Simulation summary

crystal; symmetry; case; theory; E_vac − E_VBM [eV]
(100) Ag3AsS4 surface; Pmn2_1; 7.7 Å film; BLYP+D3; 5.4
PbMn2Br6; C2/m; sheet, 2 layers; HSE06+D3(BJ); 7.3